First-principles data

crystal	case	theory	remark	Zr 3d BE shift vs. pristine crystal [eV]
monoclinic zirconium oxide	oxygen divacancy (Vac_O–Vac_O), charge 0, on the O site with 4 Zr at 2.15 to 2.27 Å, atom: Zr with 5 O at 2.04 to 2.22 Å, 2.2 Å from the defect	HSE06 ΔSCF on r²SCAN geometries	such values missed their lab check, which had only other elements	-1.49